First-principles data

Compound	Case	Method	Remark	Result
attack of aqueous HF2⁻ that breaks the Si–Si bond of the Si cluster model SiH3-SiH3	1 further explicit water, etchant at 1 mol/L, associative path	ωB97M-V/SMD//B3LYP-D4	this method missed its lab check; the change with temperature is unreliable; with so few waters the barrier may be far off	Gibbs energy barrier at 80 °C (largest rise from the reactants or any minimum reached first) 103.0 kJ/mol; log10 of the Eyring rate per bond in s⁻¹ (80 °C, 1 mol/L of etchant) -2.4
aqueous reaction in which the HO2⁻ anion oxidizes the silicon–germanium bond of the SiGe model cluster Si(OH)3-Ge(SiH3)3	3 further explicit waters, etchant at 1 mol/L, multistep oxidation	ωB97M-V/SMD//B3LYP-D4	this method missed its lab check; the change with temperature is unreliable; another path, with a much lower barrier, may be taken instead; ωB97M-V's barriers for Ge and SiGe are far above those from measured etch rates	Gibbs energy barrier at 80 °C (largest rise from the reactants or any minimum reached first) 47.6 kJ/mol; log10 of the Eyring rate per bond in s⁻¹ (80 °C, 1 mol/L of etchant) 5.8
Si-N cleavage reaction in silicon nitride wet etching by aqueous H2F3⁻ (model cluster Si(NH2)2(OH)-NH2)	3 further explicit waters, etchant at 1 mol/L, associative path	ωB97M-V/SMD//B3LYP-D4	this method missed its lab check; the change with temperature is unreliable; ωB97M-V's Si-N barriers are far below those from measured etch rates	Gibbs energy barrier at 80 °C (largest rise from the reactants or any minimum reached first, even off the path) 24.8 kJ/mol; log10 of the Eyring rate per bond in s⁻¹ (80 °C, 1 mol/L of etchant) 9.2
aqueous-phase Ge–Ge cleavage reaction of GeH2(GeH3)-GeH3 (a cluster model for Ge) with F⁻	4 further explicit waters, etchant at 1 mol/L, direct path with no adduct	ωB97M-V/SMD//B3LYP-D4	this method missed its lab check; the change with temperature is unreliable; ωB97M-V's barriers for Ge and SiGe are far above those from measured etch rates	Gibbs energy barrier at 80 °C (largest rise from the reactants or any minimum reached first) 163.7 kJ/mol; log10 of the Eyring rate per bond in s⁻¹ (80 °C, 1 mol/L of etchant) -11.3
acid hydrolysis of the Si–Cl bond in Si(SiH3)3–Cl (a cluster model of halogen-etched silicon) by H3O⁺ in aqueous solution	6 further explicit waters, etchant at 1 mol/L, direct path with no adduct	ωB97M-V/SMD//B3LYP-D4	this method missed its lab check; the change with temperature is unreliable; probably too high, as the hydronium must stay beside the bond	Gibbs energy barrier at 80 °C (largest rise from the reactants or any minimum reached first) 58.0 kJ/mol; log10 of the Eyring rate per bond in s⁻¹ (80 °C, 1 mol/L of etchant) 4.3; Gibbs energy barrier at 160 °C (largest rise from the reactants or any minimum reached first) 73.4 kJ/mol; log10 of the Eyring rate per bond in s⁻¹ (160 °C, 1 mol/L of etchant) 4.1
the aqueous cleavage of the Si-N bond of SiF3-N(SiH3)2 (a cluster model of silicon nitride) by OH⁻	1 further explicit water, etchant at 1 mol/L, associative path	ωB97M-V/SMD//B3LYP-D4	this method missed its lab check; the change with temperature is unreliable; with so few waters the barrier may be far off; ωB97M-V's Si-N barriers are far below those from measured etch rates	Gibbs energy barrier at 80 °C (largest rise from the reactants or any minimum reached first) 97.4 kJ/mol; log10 of the Eyring rate per bond in s⁻¹ (80 °C, 1 mol/L of etchant) -1.5
Si nitride Si-N scission by HF (Si(OH)3-NH2 cluster, aqueous phase)	1 further explicit water, etchant at 1 mol/L, associative path	ωB97M-V/SMD//B3LYP-D4	this method missed its lab check; the change with temperature is unreliable; another of the molecules may react from a side branch more easily; ωB97M-V's Si-N barriers are far below those from measured etch rates	Gibbs energy barrier at 80 °C (largest rise from the reactants or any minimum reached first) 40.2 kJ/mol; log10 of the Eyring rate per bond in s⁻¹ (80 °C, 1 mol/L of etchant) 6.9
Ge–Ge bond scission in GeH(GeH3)2-GeH3 (Ge cluster model) by aqueous OH⁻ in the presence of N(CH3)4⁺	3 further explicit waters, etchant at 1 mol/L, its parts already together, direct path with no adduct	ωB97M-V/SMD//B3LYP-D4	this method missed its lab check; the change with temperature is unreliable; ωB97M-V's barriers for Ge and SiGe are far above those from measured etch rates	Gibbs energy barrier at 80 °C (largest rise from the reactants or any minimum reached first) 114.2 kJ/mol; log10 of the Eyring rate per bond in s⁻¹ (80 °C, 1 mol/L of preassociated etchant) -4.0
hydrolytic cleavage by H3O⁺(aq) of the Si–O bond in Si(OH)3-OH	2 further explicit waters, etchant at 1 mol/L, associative path	ωB97M-V/SMD//B3LYP-D4	this method missed its lab check; the change with temperature is unreliable; probably too high, as the hydronium must stay beside the bond	Gibbs energy barrier at 80 °C (largest rise from the reactants or any minimum reached first) 65.7 kJ/mol; log10 of the Eyring rate per bond in s⁻¹ (80 °C, 1 mol/L of etchant) 3.2; Gibbs energy barrier at 160 °C (largest rise from the reactants or any minimum reached first) 78.7 kJ/mol; log10 of the Eyring rate per bond in s⁻¹ (160 °C, 1 mol/L of etchant) 3.5
the aqueous oxidation of the Si-H bond of SiH3-H by peracetic acid with HF	3 further explicit waters, etchant at 1 mol/L, its parts already together, one-step oxidation	ωB97M-V/SMD//B3LYP-D4	this method missed its lab check; the change with temperature is unreliable	Gibbs energy barrier at 80 °C (largest rise from the reactants or any minimum reached first) 148.0 kJ/mol; log10 of the Eyring rate per bond in s⁻¹ (80 °C, 1 mol/L of preassociated etchant) -9.0
Zr-O bond breaking by OH⁻(aq) in ZrO2 modeled as a Zr(OH)3-OZr(OH)3 cluster	6 further explicit waters, etchant at 1 mol/L, hydrolysis	ωB97M-V/SMD//B3LYP-D4	this method missed its lab check; the change with temperature is unreliable; the metal has fewer neighbors than in many solids, so may react far more easily than its film; the metal may hold too few waters; ωB97M-V's barriers on metals are below measured ones; forms with a further bridge, which can be much lower, were left out	Gibbs energy barrier at 80 °C (largest rise from the reactants or any minimum reached first) 47.6 kJ/mol; log10 of the Eyring rate per bond in s⁻¹ (80 °C, 1 mol/L of etchant) 5.8
aqueous Si-Si bond oxidation reaction SiH(SiH3)2-SiH3 + H2O2 (cluster model of silicon)	6 further explicit waters, etchant at 1 mol/L, multistep oxidation	ωB97M-V/SMD//B3LYP-D4	this method missed its lab check; the change with temperature is unreliable	Gibbs energy barrier at 80 °C (largest rise from the reactants or any minimum reached first) 133.1 kJ/mol; log10 of the Eyring rate per bond in s⁻¹ (80 °C, 1 mol/L of etchant) -6.8